First-principles data

rev-vdW-DF2 run on Br_Mo in MoSi2(10-11) (hexagonal, Si termination, site depth 4.6 Å), Br displaced from the lattice site after relaxation (remark: a host atom moved far off its site) finished: height of the bromine atom over the uppermost atoms of the pristine surface = -3.63 angstrom, off-site relaxation distance of bromine = 1.02 angstrom, Br–Si nearest-neighbour distance = 2.40 angstrom, Br–Mo nearest-neighbour distance = 2.58 angstrom, net Bader charge of Br = -0.68 e, largest host-lattice atomic displacement u_max = 1.44 angstrom
rev-vdW-DF2 run on Br substituted for one Ti atom 2.2 Å below the TiN(100) surface (remark: metastable, as a structure with a displaced host atom lies over 1 eV lower) finished: height of the bromine atom over the uppermost atoms of the pristine surface = -2.56 angstrom, off-site relaxation distance of bromine = 0.36 angstrom, Br–N nearest-neighbour distance = 2.20 angstrom, Br–Ti nearest-neighbour distance = 2.53 angstrom, net Bader charge of Br = -0.19 e, largest host-lattice atomic displacement u_max = 0.46 angstrom